[DFT-r2SCAN] ordered Hf0.5Ti0.5Si [P21/m, #11]: formation energy = -0.81 eV/atom
[DFT (LDA)] SrBaHfSnO6 [P4mm, #99], 1:1 superlattice: formation energy = -3.22 eV/atom
[DFT-PBEsol] MgCdZn2O4 [P3m1], 3 + 3 superlattice: formation energy = -1.65 eV/atom
[DFT-PBE] V3Mn3Sn2 intermetallic [P-6m2, #187] (remark: doubtful: it includes the strain energy of another functional's geometry): formation energy = 0.03 eV/atom